Task: estimate the DFT-HSE06 result for GaPt2Hf (P63/mmc) (biaxial ε_∥ = +0.75%, (11-20) plane).
Answer: density of states within about 0.2 eV of the Fermi level 0.302 states/eV per atom, energy relative to the unstrained cell 1.952 meV/atom and mean in-plane stress, positive in tension 2.408 GPa